First-principles data

| Formula | Space group | Case | Theory | Remark | Result |
|---|---|---|---|---|---|
| 4H-SiC | No. 186 | Hg substituting for Si, h configuration on the Si sublattice, M(q = +1) = 3 μ_B, M(q = 0) = 2 μ_B | DD-r²SCAN | such values missed their lab check | vertical optical emission energy, conduction band to defect, charge +1 before capture 2.50 eV; vertical photoionisation energy for electron release from charge state 0 3.06 eV; classical (Franck-Condon) emission energy for radiative hole capture at charge 0 0.44 eV; vertical photoionization energy for hole emission from charge state +1 1.00 eV |
| SiH3 adsorbed on Ni/Si-terminated NiSi(111) precovered with 0.6 iPr-dad per nm² | - | 1.54 nm² cell, iPr-dad: 1,4-diisopropyl-1,4-diazabutadiene | rev-vdW-DF2 | - | q$_{ads}$ (Bader) -0.05 e; Δφ on adsorption 0.08 eV; largest harmonic frequency of the adsorbed species 2122 cm^-1 |
| dissociation of adsorbed SiFI$_2$ into adsorbed SiFI and an adsorbed I atom on Si-terminated MnP-type RhSi(011) (axes b < a < c) | - | - | optB88-vdW//rev-vdW-DF2 | not checked against measurements | energy of reaction with all species adsorbed separately -0.50 eV |
| α-cristobalite SiO2(101) with 4.9 single silanols per nm² | - | C atom (in CHCl2HfO2; bonded to H and 2 O) of the adsorbed product of the step O-HfCl3* + HCOOH → O-HfCl2(O2CH)* + HCl (earlier: HfCl4 binds at O-H and loses Cl as HCl), coverage 0.61 per nm² | PBEsol ΔSCF on r²SCAN+rVV10 geometries | its lab check passed, but had no case like this; the product may have lower forms; less sure, as electrons probably drifted into a level that the hole pulls down | BE(C 1s) relative to E$_{vac}$ of the surface prior to adsorption (single-line experimental calibration) 294.87 eV |